DFT results

rVV10 gives CsCl-type MgRh a mean Fermi speed of 5.924 10⁵ m/s. LDA predicts that trigonal HfSTe (space group No. 156) has a mean Fermi speed of 3.985 10⁵ m/s. PBE+D3(BJ) predicts that rhombohedral ZrSeTe (space group No. 160) has a mean Fermi speed of 2.232 10⁵ m/s. revPBE+D3(BJ) gives NaPb3 (space group Pm-3m) (remark: doubtful) a mean Fermi speed of 6.486 10⁵ m/s. vdW-DF gives D022 VAl3 (space group I4/mmm) a mean Fermi speed of 2.120 10⁵ m/s. WC gives CrB-type CaSi (remark: doubtful) a mean Fermi speed of 3.535 10⁵ m/s. WC gives rhombohedral Sn2CGe (space group No. 160) (remark: doubtful) a mean Fermi speed of 4.661 10⁵ m/s. PBEsol gives Co2Cu (space group P-3m1) a mean Fermi speed of 3.689 10⁵ m/s, a spin polarisation near the Fermi level of -56.02 %, an isotropic shear modulus μ (Hill approximation) of 94.22 GPa, an E_VRH of 245.5 GPa, a single-crystal elastic constant C11 of 383.2 GPa and a single-crystal elastic constant C12 of 147.8 GPa. PBEsol predicts that trigonal AuInTe2 (space group No. 156) (remark: doubtful) has a mean Fermi speed of 3.227 10⁵ m/s. PBEsol gives ZrN (space group P63/mmc) (remark: doubtful) a mean Fermi speed of 4.754 10⁵ m/s. LDA gives hexagonal ordered Hf0.5Zr0.5N (space group No. 187) (remark: doubtful) a mean Fermi speed of 4.878 10⁵ m/s. PBE gives CoCu2Ti (space group P4mm) a mean Fermi speed of 2.798 10⁵ m/s. PBEsol predicts that cubic BaMg2Tl (space group No. 225) has a mean Fermi speed of 7.567 10⁵ m/s, an isotropic shear modulus μ (Hill approximation) of 12.87 GPa, an E_VRH of 33.32 GPa, a single-crystal elastic constant C11 of 43.80 GPa, a single-crystal elastic constant C12 of 18.61 GPa and a single-crystal elastic constant C44 of 13.06 GPa. PBE gives L12 LuGa3 (remark: doubtful) a mean Fermi speed of 7.427 10⁵ m/s. PBE+D3(BJ) gives rhombohedral TlGaTeS (space group No. 160) (remark: doubtful) a mean Fermi speed of 3.789 10⁵ m/s. PBEsol predicts that Cu3Au-type PtNi3 (remark: doubtful) has a mean Fermi speed of 2.255 10⁵ m/s. PBEsol predicts that tetragonal InBi (space group No. 129) (remark: doubtful) has a mean Fermi speed of 6.642 10⁵ m/s. PBE+SOC predicts that body-centered cubic Au has a mean Fermi speed of 13.33 10⁵ m/s. LDA predicts that tetragonal Zr2Au (space group No. 139) has a mean Fermi speed of 4.189 10⁵ m/s. r²SCAN predicts that cubic Ru3Sb (space group No. 221) (remark: doubtful) has a mean Fermi speed of 2.479 10⁵ m/s. r²SCAN predicts that HfN (space group P63/mmc) (remark: doubtful) has a mean Fermi speed of 5.110 10⁵ m/s. PBEsol predicts that VTiSi2 (space group Cmmm) has a mean Fermi speed of 3.287 10⁵ m/s. PBEsol gives TiVMnFe (space group P4mm) a mean Fermi speed of 3.597 10⁵ m/s. PBE predicts that rhombohedral InGaNSb (space group No. 160) (remark: doubtful) has a mean Fermi speed of 4.555 10⁵ m/s. r²SCAN predicts that rhombohedral LaCo2Ge (space group No. 166) has a mean Fermi speed of 2.815 10⁵ m/s. WC predicts that AuCu3-type ScIn3 (space group Pm-3m) (remark: doubtful) has a mean Fermi speed of 6.010 10⁵ m/s. PBE predicts that trigonal InGaPSb (space group No. 156) (remark: doubtful) has a mean Fermi speed of 3.532 10⁵ m/s. PBE gives hexagonal EuGe2 (space group No. 191) a mean Fermi speed of 3.152 10⁵ m/s and a largest atomic spin magnetic moment of 6.509 μB. PBEsol gives orthorhombic BaSi (space group No. 63) (remark: doubtful) a mean Fermi speed of 2.800 10⁵ m/s. r²SCAN gives tetragonal CuSnO2 (space group No. 99) a mean Fermi speed of 4.716 10⁵ m/s. LDA predicts that B1 CdSe has a mean Fermi speed of 4.340 10⁵ m/s. PBE gives L11 CuNi (space group R-3m) a mean Fermi speed of 3.479 10⁵ m/s.